Calculated properties

Calculations on P on Zn's site in zinc-blende ZnS (F-43m) with r2SCAN with HSE06 band edges (remark: a charge may not be stable; a further charge may be stable) yield a lowest stable charge of -2 e.

Calculations on Tiᵢ in sphalerite-type cadmium telluride with DFT-HSE06 (remark: a lower state may be missing; a further charge may be stable; this method missed its lab check) yield a lowest stable charge of 0.00 e.